First-principles data

| compound | symmetry | method | result |
|---|---|---|---|
| MgV2O2F6 | P1 | r²SCAN+U | mean Bader charge (Mg) 1.80 e; mean Bader charge (V) 2.30 e; mean Bader charge (O) -0.92 e; mean Bader charge (F) -0.76 e |
| Li2CaNbF8 | I-4 | r2SCAN meta-GGA | mean Bader charge (Li) 0.92 e; mean Bader charge (Ca) 1.70 e; mean Bader charge (Nb) 2.74 e; mean Bader charge (F) -0.78 e |
| CaRh2Ga2B | P4/mmm | r2SCAN meta-GGA | mean Bader charge (Ca) 1.41 e; mean Bader charge (Rh) -0.64 e; mean Bader charge (Ga) -0.01 e; mean Bader charge (B) -0.11 e |
| Sr2PtCu3 | Pmm2 | r2SCAN meta-GGA | mean Bader charge (Sr) 1.38 e; mean Bader charge (Pt) -1.31 e; mean Bader charge (Cu) -0.48 e |
| C13H6Br2ClN2O3Re | P-1 | r²SCAN+rVV10 | mean Bader charge (Cl) -0.67 e |
| Ti2PdAl8 | P4/mmm | r2SCAN meta-GGA | mean Bader charge (Ti) 0.91 e; mean Bader charge (Pd) -3.66 e; mean Bader charge (Al) 0.23 e |
| SrPtNpO6 | P-31c | r2SCAN meta-GGA | mean Bader charge (Sr) 1.70 e; mean Bader charge (Pt) 1.61 e; mean Bader charge (Np) 2.77 e; mean Bader charge (O) -1.01 e |
| BiGa2RuO8 | Cmmm | r2SCAN meta-GGA | mean Bader charge (Bi) 2.58 e; mean Bader charge (Ga) 2.04 e; mean Bader charge (Ru) 2.13 e; mean Bader charge (O) -1.10 e |
| Zr2Au | I4/mmm | r2SCAN meta-GGA | mean Bader charge (Au) -1.54 e |
| Ti6Rh5Pt | Immm | r2SCAN meta-GGA | mean Bader charge (Ti) 1.41 e; mean Bader charge (Rh) -1.36 e; mean Bader charge (Pt) -1.70 e |
| RbCrP2Se5S2 | C2 | r²SCAN+rVV10 | mean Bader charge (Rb) 0.85 e; mean Bader charge (Cr) 1.31 e; mean Bader charge (P) 0.83 e; mean Bader charge (Se) -0.43 e; mean Bader charge (S) -0.84 e |
| CaGeO3 | I41/a | r2SCAN meta-GGA | mean Bader charge (Ca) 1.61 e; mean Bader charge (Ge) 2.46 e; mean Bader charge (O) -1.36 e |
| K3U2NpO9 | P-3m1 | r²SCAN+U | mean Bader charge (K) 0.85 e; mean Bader charge (U) 2.84 e; mean Bader charge (Np) 2.72 e; mean Bader charge (O) -1.22 e |
| Ba4RhO2 | Cmcm | r²SCAN+rVV10 | mean Bader charge (Ba) 1.16 e; mean Bader charge (Rh) -1.73 e; mean Bader charge (O) -1.46 e |
| LaYNiCu | Amm2 | r2SCAN meta-GGA | mean Bader charge (La) 1.14 e; mean Bader charge (Y) 1.48 e; mean Bader charge (Ni) -1.36 e; mean Bader charge (Cu) -1.26 e |
| Sr3Pd2Ga9 | Immm | r2SCAN meta-GGA | mean Bader charge (Sr) 1.33 e; mean Bader charge (Pd) -0.78 e; mean Bader charge (Ga) -0.27 e |
| CsCrP2SeS6 | C2 | r²SCAN+rVV10 | mean Bader charge (Cs) 0.85 e; mean Bader charge (Cr) 1.42 e; mean Bader charge (P) 1.44 e; mean Bader charge (Se) -0.27 e; mean Bader charge (S) -0.81 e |
| Zr2BiAs | R3m | r2SCAN meta-GGA | mean Bader charge (Zr) 1.50 e; mean Bader charge (Bi) -1.18 e; mean Bader charge (As) -1.81 e |
| Mn3B | Cmcm | r2SCAN meta-GGA | mean Bader charge (Mn) 0.38 e; mean Bader charge (B) -1.13 e |
| Li3LaSe3 | R-3 | r2SCAN meta-GGA | mean Bader charge (Li) 0.88 e; mean Bader charge (La) 1.85 e; mean Bader charge (Se) -1.50 e |
| Sc2RuAg | Fm-3m | r2SCAN meta-GGA | mean Bader charge (Sc) 1.52 e; mean Bader charge (Ru) -1.86 e; mean Bader charge (Ag) -1.17 e |
| Ti3Ga5 | Cmcm | r2SCAN meta-GGA | mean Bader charge (Ti) 1.21 e; mean Bader charge (Ga) -0.72 e |
| Y2Rh3CuSi4 | P-4m2 | r2SCAN meta-GGA | mean Bader charge (Y) 1.78 e; mean Bader charge (Rh) -1.55 e; mean Bader charge (Cu) -0.23 e; mean Bader charge (Si) 0.33 e |
| InGa5Sn | P4/mmm | r2SCAN meta-GGA | mean Bader charge (In) 0.20 e; mean Bader charge (Ga) -0.06 e; mean Bader charge (Sn) 0.07 e |